Simulation summary

We ran r2SCAN+rVV10 on monoclinic Sn₃Se₄ [No. 12] and found that its net moment is 0.00 μB per atom.
We ran r2SCAN+DMFT at 600 K with a fixed double counting, paramagnetic on hexagonal Ti₇Ni₃ [No. 186] and found that its paramagnet's gap by DMFT is 0.0 eV, its mass enhancement by DMFT is 1.16, its electronic heat capacity coefficient γ by DMFT, per formula unit is 31.5 mJ/(mol K²), its instantaneous local moment by DMFT is 1.623 μB and its lasting local moment by DMFT is 0.16 μB.